Calculated properties

With DFT-PBEsol, we obtain for the (11-20) facet of CsBrF6 (space group #166) (14.4 Å film) a computed band gap of 3.55 eV.
With SCAN+rVV10, we obtain for the (11-20) surface of LiVSe2 (space group R3m) (10.1 Å film) (remark: doubtful: it includes the strain energy of another functional's geometry) a surface energy of 0.85 J/m2.
With DFT-HSE06, we obtain for CuMgBa4Ge4O14 (space group #81) (remark: doubtful: it includes the strain energy of another functional's geometry) an energy of mixing from Ba2CuGe2O7 and Ba2MgGe2O7 in the P-421m structure of 0.553 meV/atom.
With rVV10, we obtain for a 2D sheet of SiBiTe3 (space group #148) (2 layers) an ionization energy of 5.21 eV.
With DFT (LDA), we obtain for Pd2Ni2PtZr (space group #44) a density of states within about 0.4 eV of the Fermi level of 0.924 states/eV per atom.
Calculations on the (11-20) facet of V2CS (space group #166) (6.1 Å film) with DFT (LDA) (remark: doubtful: it includes the strain energy of another functional's geometry) yield a surface energy of 2.62 J/m2.
Calculations on a thin film exposing the (10-10) face of GaPdMg (about 8 Å thick (on the ordered crystal's own axes), with In for the outermost Ga) with DFT-PBEsol yield a mean distance to the nearest neighbour of 2.620 Å, a height between the outermost atoms of 7.216 Å and a distance from a replaced site to the nearest atom of the rest of the film of 2.724 Å.
With DFT-PBEsol, we obtain for Zr6N6TeS2 (space group P-31m) an energy of formation of -1.69 eV/atom.
With DFT-HSE06, we obtain for a thin film exposing the (010) face of Zn5Pd (about 12 Å thick, with Mg for the outermost Zn) a computed band gap of 0.00 eV.
Calculations on a neutral H interstitial in TiTe2 (space group P63mc) (24-atom cell, Te-rich) with HSE06+D3(BJ) (remark: doubtful: it includes the strain energy of another functional's geometry) yield a defect formation energy of 0.85 eV.
Calculations on a 2D sheet of Sn3Ti2S6Se4 (space group #12) (2 layers) with r2SCAN+D3(BJ) yield a density of states within about 0.2 eV of the Fermi level of 0.113 states/eV per atom.
With DFT-r2SCAN, we obtain for a neutral Bi vacancy in Sr3Bi2 (space group R-3c) (30-atom cell) a net spin moment of the cell of 1 μB and a largest spin moment on one atom of 0.051 μB.
Calculations on a neutral As vacancy defect (VAs) in TeAsI (space group #12) (36-atom cell) with HSE06+D3(BJ) yield a computed widest gap near the Fermi level of 0.584 eV, a computed gap between filled and empty levels of 0.260 eV and a largest spin moment on one atom of 0.401 μB.
Calculations on V2MgO5 (space group #63) with r2SCAN+D3(BJ) yield a largest spin moment on one atom of 0.778 μB.
Calculations on a substitutional In impurity at the Fe site (InFe) in MoFeLiO4Cl (space group #11) (1 in 4) with r2SCAN+rVV10 yield a computed widest gap near the Fermi level of 1.114 eV and a computed gap between filled and empty levels of 0.000 eV.
With DFT-r2SCAN, we obtain for the (010) facet of Y6CSe5 (space group #12) (5.9 Å film) a mean distance to the nearest neighbour of 2.654 Å, a distance between the film's outermost nuclei of 4.214 Å and a shortest distance between two atoms of 2.445 Å.
With mBEEF, we obtain for Sr2GeNAs (space group P21/m) (remark: doubtful: it includes the strain energy of another functional's geometry) an energy of formation of -0.84 eV/atom.
With TASK, we obtain for a thin film exposing the (100) face of Al2BaS4 (about 8 Å thick (on the ordered crystal's own axes)) an electron affinity of 1.15 eV.
With DFT (LDA), we obtain for a substitutional Te impurity at the P site (TeP) in Cu5AgP (space group #123) (1 in 4) (remark: doubtful: it includes the strain energy of another functional's geometry) a substitution energy of 1.68 eV.
With r2SCAN+rVV10, we obtain for a substitutional Ga impurity at the Co site (GaCo) in PdCoGe4 (space group #166) (1 in 4) a substitution energy of 1.32 eV.
With DFT-HSE06, we obtain for the (100) facet of Rh7V3 (space group #12) (13.3 Å film) (remark: doubtful: it includes the strain energy of another functional's geometry) a surface energy of 2.72 J/m2.
Calculations on the (001) facet of RhLaGe (space group #12) (10.4 Å film) with WC yield a computed band gap of 0.00 eV.
With PET-OMAD-S (machine-learned potential), we obtain for SnPb4Se2Te3 (space group #8) a lowest optical phonon at the zone centre (negative if imaginary) of 32.46 cm⁻¹.
With WC, we obtain for the (001) facet of ZrZn2F8 (space group #12) (8.5 Å film) (remark: doubtful: it includes the strain energy of another functional's geometry) a surface energy of 0.19 J/m2.
Calculations on TaMo2S6 (space group Cm) with r2SCAN+D3(BJ) yield a volume of 18.2 Å³/atom.
Calculations on a substitutional Mo impurity at the Cr site (MoCr) (4-fold site) in Cr5MgSe8 (space group #119) (1 in 10) with DFT-HSE06 yield a net spin moment of the cell of 32 μB and a largest spin moment on one atom of 3.904 μB.
With DFT (LDA), we obtain for SnCr4Se8 (space group #216) a density of states within about 0.4 eV of the Fermi level of 0.368 states/eV per atom, a spin polarisation near the Fermi level of 57.75 % and a largest spin moment on one atom of 2.818 μB.
Calculations on a neutral Ir vacancy defect (VIr) in IrCr5 (space group #123) (24-atom cell, Cr-rich) with SCAN+rVV10 (remark: doubtful: it includes the strain energy of another functional's geometry) yield a defect formation energy of 1.90 eV.
Calculations on CdRb2K2P2 (space group #160) with DFT-PBEsol yield a hole mass (harmonic mean over directions) of 2.276 m_e, a shear modulus (Hill average) of 7.62 GPa, a Young's modulus (Hill average) of 19.83 GPa, a highest zone-centre vibration of the computed cell of 342.3 cm⁻¹, an energy of mixing from Rb4CdP2 and K4CdP2 in the R-3m structure of 5.493 meV/atom and a Poisson's ratio (Hill average) of 0.301.
Calculations on Al substituting for C in K2MgC2O6 (space group R-3m) (1 in 8) with DFT-r2SCAN (remark: doubtful: the moment doesn't fit the electron count, so bands are partly filled on this k-mesh) yield a net spin moment of the cell of 0.781 μB and a largest spin moment on one atom of 0.140 μB.
Calculations on In4AuAg3O8 (space group #166) with OFR2 yield a mean electron mass of 0.65 m_e.
Calculations on a neutral Se-on-Ga antisite defect (SeGa) (site 3 of 4) in Ga4In4SeTe7 (space group #6) (32-atom cell, from the pure elements) with r2SCAN+D3(BJ) yield a defect formation energy of 1.82 eV.